{"compound": "H_O (one H on an O site) in amorphous In-Ga-Zn oxide with In:Ga:Zn = 1:2:1", "system": "avg. over sites", "method": "HISS", "remark": "a learned potential made the glass; not checked against measurements; in r2SCAN it would probably ionise first at some sites", "lowest single-hop barrier (charge +1, from H on metal to a hydroxyl) [eV]": 1.53, "lowest single-hop barrier (charge +1, H moves among the metals) [eV]": 1.75}
{"compound": "V_O filled by two H in amorphous In-Ga-Zn-O, In:Ga:Zn = 10:1:1", "system": "avg. over sites", "method": "HISS", "remark": "a learned potential made the glass; not checked against measurements; in r2SCAN it would probably ionise first at some sites", "lowest single-hop barrier (charge 0, H moves among the metals) [eV]": 1.01}
{"compound": "interstitial H in amorphous InGaZnO4", "system": "mean over sites", "method": "HSE06 (relaxed in HSE06)", "remark": "a learned potential made the glass; not checked against measurements; in r2SCAN it would probably ionise first at some sites", "lowest single-hop barrier (charge -1, H moves among the metals) [eV]": 0.80}
{"compound": "H_i in a-In-Ga-Zn-O (In:Ga:Zn = 4:1:1)", "system": "avg. over sites", "method": "HSE06", "remark": "a learned potential made the glass; not checked against measurements; only 5 of 28 sites gave a value; in r2SCAN it would probably ionise first at most sites; a larger cell would probably lower r2SCAN's barrier at most sites", "lowest single-hop barrier (charge -1, from H on metal to a hydroxyl) [eV]": 1.23}
{"compound": "an interstitial H2 molecule in amorphous In-Ga-Zn oxide (In:Ga:Zn = 1:1:4)", "system": "mean over sites beside voids", "method": "HSE06", "remark": "a learned potential made the glass; not checked against measurements", "lowest single-hop barrier (charge 0, from H2 to one H on metal and a hydroxyl) [eV]": 0.40, "lowest single-hop barrier (charge 0, H2 moves to another place) [eV]": 0.87}
{"compound": "O vacancy holding two H in amorphous In-Zn oxide (In:Zn = 1:3)", "system": "avg. over sites", "method": "DD-PBE0", "remark": "a learned potential made the glass; not checked against measurements; in r2SCAN it would probably ionise first at some sites; a larger cell would probably lower r2SCAN's barrier at most sites", "lowest single-hop barrier (charge 0, from two H on metals to H2) [eV]": 1.31}
{"compound": "V_O in a-In-Zn-O (In:Zn = 1:2)", "system": "averaged over 8 sites with 2 In and 2 Zn around the O site", "method": "HSE06", "remark": "a learned potential made the glass; not checked against measurements", "lowest single-hop barrier (charge +2, the vacancy moves) [eV]": 0.47}
{"compound": "V_O in a-Ga-Zn-O (Ga:Zn = 2:1)", "system": "avg. over sites", "method": "HISS", "remark": "a learned potential made the glass; not checked against measurements", "lowest single-hop barrier (charge +2, the vacancy moves) [eV]": 0.91}
{"compound": "H_i in a-In-Ga-Zn-O (In:Ga:Zn = 1:1:2)", "system": "avg. over sites", "method": "HSE06 (relaxed in HSE06)", "remark": "a learned potential made the glass; not checked against measurements; in r2SCAN it would probably ionise first at some sites", "lowest single-hop barrier (charge -1, H moves among the metals) [eV]": 0.80}
{"compound": "an O vacancy in amorphous In-Ga-Zn oxide (In:Ga:Zn = 3:1:1)", "system": "mean over sites", "method": "HSE06", "remark": "a learned potential made the glass; not checked against measurements", "lowest single-hop barrier (charge +2, the vacancy moves) [eV]": 0.57}
{"compound": "H_i in a-In-Ga-Zn-O (In:Ga:Zn = 2:1:3)", "system": "avg. over sites", "method": "HISS", "remark": "a learned potential made the glass; not checked against measurements; only 10 of 28 sites gave a value; in r2SCAN it would probably ionise first at some sites; a larger cell would probably lower r2SCAN's barrier at most sites", "lowest single-hop barrier (charge -1, from H on metal to a hydroxyl) [eV]": 1.21}
{"compound": "H interstitial in amorphous Ga-Zn-O (Ga:Zn = 1:2)", "system": "avg. over sites", "method": "DD-PBE0", "remark": "a learned potential made the glass; not checked against measurements; in r2SCAN it would probably ionise first at some sites; a larger cell would probably lower r2SCAN's barrier at some sites", "lowest single-hop barrier (charge -1, from H on metal to a hydroxyl) [eV]": 1.40}
{"compound": "H_i in a-In-Ga-Zn-O (In:Ga:Zn = 1:3:2)", "system": "avg. over sites", "method": "HISS", "remark": "a learned potential made the glass; not checked against measurements; in r2SCAN it would probably ionise first at some sites; a larger cell would probably lower r2SCAN's barrier at some sites", "lowest single-hop barrier (charge -1, from H on metal to a hydroxyl) [eV]": 1.25}
{"compound": "an O vacancy in amorphous In-Ga oxide (In:Ga = 1:1)", "system": "mean over 7 sites with 2 In + 1 Ga around the O site", "method": "HSE06", "remark": "a learned potential made the glass; not checked against measurements", "lowest single-hop barrier (charge +2, the vacancy moves) [eV]": 0.73}
{"compound": "interstitial molecular H₂ in amorphous indium gallium oxide (In:Ga = 1:5)", "system": "average over sites adjacent to voids", "method": "HISS", "remark": "a learned potential made the glass; not checked against measurements", "lowest single-hop barrier (charge 0, H2 moves to another place) [eV]": 0.97, "lowest single-hop barrier (charge 0, from H2 to one H on metal and a hydroxyl) [eV]": 0.98}
{"compound": "O vacancy with one H inside, in amorphous InZnO (cation ratio In:Zn = 1:1)", "system": "averaged over 3 sites, each with 4 In neighbours", "method": "HSE06", "remark": "a learned potential made the glass; not checked against measurements; in r2SCAN it would probably ionise first at some sites", "lowest single-hop barrier (charge +1, from H on metal to a hydroxyl) [eV]": 1.40}